With r2SCAN+rVV10, we obtain for ZnTe(110) deposited on As2Se3(010) a work of separation of 0.275 J/m², a shortest distance across of 2.78 Å and an interface dipole of 0.381 eV.
Calculations on monoclinic HfZrO4(001) [ferroelectric hafnia (100)] deposited on RbBr(100) with r2SCAN+rVV10 yield a work of separation of 0.504 J/m², a shortest distance across of 2.91 Å and an interface dipole of 1.79 eV.
With r2SCAN+rVV10, we obtain for Fm-3m NaI(100) on P4/nmm BaHBr(001) a work of separation of 0.463 J/m², a shortest distance across of 2.87 Å and an interface dipole of -0.709 eV.
Calculations on MgB2(0001) deposited on hexagonal NbN(10-11), fit 4 with r2SCAN+rVV10 yield a work of separation of 4.88 J/m², a shortest distance across of 2.28 Å and a contact potential of 2.16 eV.
With r2SCAN+rVV10, we obtain for NaCl(100) deposited on ZnCl2(010) a work of separation of 0.271 J/m², a shortest distance across of 2.30 Å and an interface dipole of -1.33 eV.
Calculations on V3Sn(100) deposited on InF3(10-14) with r2SCAN+rVV10 (remark: this method failed a lab check: work of separation) yield a work of separation of 2.53 J/m².
Calculations on Zr(10-10) deposited on AlGaN2(010) [wurtzite (10-10)] with r2SCAN+rVV10 (remark: this method failed a lab check: work of separation) yield a work of separation of 4.01 J/m².
Calculations on Pm-3m Ti3AlN(111) on R-3c GaF3(0001), fit 2 with r2SCAN+rVV10 (remark: this method failed a lab check: work of separation) yield a work of separation of 3.49 J/m².
Calculations on Fm-3m KF(100) on Pna21 ZnCl2(100) with r2SCAN+rVV10 yield a work of separation of 0.544 J/m², a shortest distance across of 1.91 Å and an interface dipole of -2.44 eV.
With r2SCAN+rVV10, we obtain for P42/mnm MoO2(001) on P-3m1 SrZn2P2(0001) (remark: this method failed a lab check: work of separation) a work of separation of 1.48 J/m².
Calculations on NdS(100) deposited on LaSe(100) with r2SCAN+rVV10 yield a work of separation of 0.704 J/m², a shortest distance across of 2.97 Å and a contact potential of 0.0969 eV.
With r2SCAN+rVV10, we obtain for hexagonal MoS2(0001) deposited on AlNbO4(001) a work of separation of 0.396 J/m², a shortest distance across of 3.10 Å and an interface dipole of -0.129 eV.
With r2SCAN+rVV10, we obtain for Ti(0001) deposited on Hf5Te4(100), fit 3 a work of separation of 1.99 J/m², a shortest distance across of 2.65 Å and a contact potential of 1.30 eV.
With r2SCAN+rVV10, we obtain for SrTiO3(110) deposited on GaP(110) a work of separation of 1.24 J/m², a shortest distance across of 1.98 Å and an interface dipole of -1.51 eV.
Calculations on CoB(210) deposited on MoO3(100) with r2SCAN+rVV10 (remark: this method failed a lab check: work of separation) yield a work of separation of 1.09 J/m².
With r2SCAN+rVV10, we obtain for SrZn2As2(0001) deposited on hexagonal ZnS(0001)A [4H polytype] a work of separation of 0.827 J/m², a shortest distance across of 2.31 Å and an interface dipole of -0.565 eV.